Simulation summary

Task: estimate the r²SCAN+rVV10 result for Ba4SbTe2I [P2/m].
Answer: theoretical band-gap energy 0.53 eV

Task: estimate the r²SCAN+rVV10 result for C42H18F8O4 [P-1].
Answer: effective mass of holes at an angle of 6° to [1−10] 39 m_e

Q: What does r²SCAN+U shifted to the HSE06 gap give for monoclinic Ca3CoIrO6 [C2/c]?
A: The refractive index at 589 nm in a direction 33° from the b axis is 1.59, the n(589 nm) at 48° from c is 1.95 and the refractive index n at 36° from [100] (λ = 589 nm) is 2.21.

Q: What does DFT-r2SCAN give for orthorhombic Ba2Pd5Si4 [Cmce]?
A: The V/N is 20.1 Å³ per atom.

Q: What does r²SCAN+rVV10 give for orthorhombic CsPbCl5 [Immm]?
A: The effective hole mass parallel to b is 2.5 m_e, the effective mass of holes in the a direction is 3.7 m_e and the hole effective mass along the c axis is 28 m_e.

Q: What does DFT-r2SCAN give for Ba4Pd3Si [Pmm2] (remark: metallic, and in good metals electrons carry most of the heat)?
A: The bulk modulus divided by modulus of rigidity is 2.97, the compressional wave velocity is 2.65 km s⁻¹, the transverse sound velocity is 1.28 km s⁻¹, the average sound velocity is 1.44 km s⁻¹, the θ_D is 135 K and the minimal lattice thermal conductivity (k_min) is 0.29 W m⁻¹ K⁻¹.

Q: What does DFT-r2SCAN give for cubic Rb2MnH6 [Fm-3m]?
A: The T_MF is 1.6 K, the Curie–Weiss temperature is -4.9 K, the total magnon bandwidth W_mag is 0.56 meV and the maximum magnon velocity is 0.37 km s⁻¹.

Q: What does DFT-r2SCAN give for orthorhombic Sc2CuB6 [Pbam]?
A: The mean atoms-in-molecules (AIM) basin volume for Sc is 9.3 Å3, the mean atoms-in-molecules (AIM) basin volume for Cu is 10.3 Å3 and the mean atoms-in-molecules (AIM) basin volume for B is 9.3 Å3.